Compound	Space group	Case	Theory	Remark	Result
Ge3Si	C2/m	In substituting for Si, under +1% of biaxial strain in the (11-20) plane, 1 in 8	LDA	-	calculated HOMO-LUMO energy gap ΔE_HL 0.000 eV
monoclinic Pd2Ni5	C2/m, monoclinic	-	PET-OMat-S (machine-learned potential)	-	volume per atom 12.2 Å³ per atom
O3-NaScO2	-	neutral O-site vacancy, 28-atom host supercell, chemical potentials taken from the elemental phases	PBE	doubtful: it includes the strain energy of another functional's geometry	ΔE_f 6.89 eV
delta-AuSn	P63/mmc, hexagonal	neutral Au-site vacancy, Au-rich environment, 32 atoms per supercell	optB88-vdW	doubtful: it includes the strain energy of another functional's geometry	ΔE_f 0.29 eV
tetragonal CuZn2GaS4	I-42m, tetragonal	Sn dopant on a Ga site, 1 of 4 replaced	PBEsol	-	calculated largest eigenvalue gap in the neighborhood of the Fermi level 0.564 eV; calculated HOMO-LUMO energy gap ΔE_HL 0.000 eV
hexagonal Cu3Sn (0001) surface	P63/mmc, hexagonal	slab thickness = 8.4 Å	revPBE+D3(BJ)	-	near-Fermi-level density of states (DOS, window half-width ≈ 0.2 eV) 0.275 states/eV per atom
orthorhombic VSn2	Fddd, orthorhombic	Sb dopant on a Sn site (site 2 of 2), dopant: Sb, 12.5%	AM05	-	near-Fermi-level density of states (DOS, window half-width ≈ 0.4 eV) 0.685 states/eV per atom
monoclinic SiGeN2O	P21, monoclinic	F dopant on an O site, dopant: F, 16.7%	PBEsol	-	total spin magnetic moment of the cell 1 Bohr magnetons
Mg3CdO4	P4/mmm	F substituting for O (site 2 of 3), under -1% of biaxial strain in the (001) plane, 1 in 16	PBE	-	ΔE_sub 0.64 eV
tetragonal Cu4Zn (110) surface	I4/m, tetragonal	slab thickness = 8.2 Å	r²SCAN+D4	-	vacuum work function 4.25 eV
vacancy-ordered double perovskite cesium tellurium chloride (111) surface	Fm-3m, cubic	slab thickness = 18.1 Å	PBEsol+D3	-	calculated minimum direct energy gap 2.741 eV
Si3C	P3m1	-	r²SCAN	-	near-Fermi-level density of states (DOS, window half-width ≈ 0.4 eV) 0.161 states/eV per atom